{"compound": "H/Si(001)-(2×1) (fully covered apart from the reacting sites)", "system": "band of the symmetric Si-H stretch of SiH3 bonded to Ge (one mode per cell) at the reacting site after the step SiH3CH3(g) → SiH3* + CH3* (at the two atoms of one dimer (bare Ge and bare Ge)), A_cell = 2.4 nm²", "method": "rev-vdW-DF2", "remark": "the product may have lower forms", "average length of the bonds undergoing the stretching vibration [Å]": 1.496}
{"compound": "a-SiO2 with 4.1 surface OH sites per nm²", "system": "band of the Hf-N stretch of N bonded to two C and Hf (mixed with the rock of CH3 bonded to C; skeletal bend at N bonded to two C and Hf; the highest in wavenumber of 3 such; one mode per cell) at the reacting site after the step O-H* + Hf(NEtMe)4 → O-Hf(NEtMe)3* + HNEtMe, A_cell = 1.5 nm²", "method": "rev-vdW-DF2", "remark": "one small patch, and a learned potential made the glass; the product may have lower forms", "average length of the bonds undergoing the stretching vibration [Å]": 2.010}